the Boltzmann equation for a metal (r2SCAN, scaled by Ziman's formula, with PBEsol's spin-orbit correction) gives Co3SnGe2 (P6/mmm) (spin-orbit: if heavy) an electrical resistivity due to phonon scattering at 77 K in the Ziman approximation, using r2SCAN with any correction for spin-orbit interaction of 1.42 μΩ cm.
the Boltzmann equation for a metal (r2SCAN, scaled by Ziman's formula, with PBEsol's spin-orbit correction) gives Sc2TcAu (Fm-3m) (spin-orbit: if heavy) an electrical resistivity due to phonon scattering at 77 K in the Ziman approximation, using r2SCAN with any correction for spin-orbit interaction of 1.23 μΩ cm.
the Boltzmann equation for a metal (r2SCAN, scaled by Ziman's formula, with PBEsol's spin-orbit correction) gives hafnium monoboride (HfB) (R-3m) (spin-orbit: if heavy) an electrical resistivity due to phonon scattering at 77 K in the Ziman approximation, using r2SCAN with any correction for spin-orbit interaction of 2.60 μΩ cm.
the Boltzmann equation for a metal (r2SCAN, scaled by Ziman's formula, with PBEsol's spin-orbit correction) gives Ta5Ru3 (R-3m) (spin-orbit: if heavy) an electrical resistivity due to phonon scattering at 77 K in the Ziman approximation, using r2SCAN with any correction for spin-orbit interaction of 3.90 μΩ cm.
the Boltzmann equation for a metal (r2SCAN, scaled by Ziman's formula, with PBEsol's spin-orbit correction) gives Sc2HfN3 (P-3m1) (spin-orbit: if heavy) an electrical resistivity due to phonon scattering at 77 K in the Ziman approximation, using r2SCAN with any correction for spin-orbit interaction of 0.77 μΩ cm.
the Boltzmann equation for a metal (r2SCAN, scaled by Ziman's formula, with PBEsol's spin-orbit correction) predicts that ScHfAu4 (C2/m) (spin-orbit: if heavy) has an electrical resistivity due to phonon scattering at 77 K in the Ziman approximation, using r2SCAN with any correction for spin-orbit interaction of 4.79 μΩ cm.
the Boltzmann equation for a metal (r2SCAN, scaled by Ziman's formula, with PBEsol's spin-orbit correction) gives V2WRe (P4/mmm) an electrical resistivity due to phonon scattering at 77 K in the Ziman approximation, using r2SCAN with any correction for spin-orbit interaction of 0.49 μΩ cm.
the Boltzmann equation for a metal (r2SCAN, scaled by Ziman's formula, with PBEsol's spin-orbit correction) gives Hf3C2N (P-3m1) an electrical resistivity due to phonon scattering at 77 K in the Ziman approximation, using r2SCAN with any correction for spin-orbit interaction of 1.24 μΩ cm.
the Boltzmann equation for a metal (r2SCAN, scaled by Ziman's formula, with PBEsol's spin-orbit correction) predicts that Ti4RuOs3 (Im-3m) (spin-orbit: if heavy) has an electrical resistivity due to phonon scattering at 77 K in the Ziman approximation, using r2SCAN with any correction for spin-orbit interaction of 0.49 μΩ cm.
the Boltzmann equation for a metal (r2SCAN, scaled by Ziman's formula, with PBEsol's spin-orbit correction) gives KSc2Te3 (P-3m1) (spin-orbit: if heavy) an electrical resistivity due to phonon scattering at 77 K in the Ziman approximation, using r2SCAN with any correction for spin-orbit interaction of 13.28 μΩ cm.
the Boltzmann equation for a metal (r2SCAN, scaled by Ziman's formula, with PBEsol's spin-orbit correction) gives TaWMo2 (Fm-3m) (spin-orbit: if heavy) an electrical resistivity due to phonon scattering at 77 K in the Ziman approximation, using r2SCAN with any correction for spin-orbit interaction of 0.62 μΩ cm.
the Boltzmann equation for a metal (r2SCAN, scaled by Ziman's formula, with PBEsol's spin-orbit correction) gives ThAl2 (P6/mmm) (spin-orbit: if heavy) an electrical resistivity due to phonon scattering at 77 K in the Ziman approximation, using r2SCAN with any correction for spin-orbit interaction of 3.71 μΩ cm.